DFT results

crystal, space group, theory, E_form [eV per atom]
Al5Mo, "P6322, hexagonal", PBE, -0.2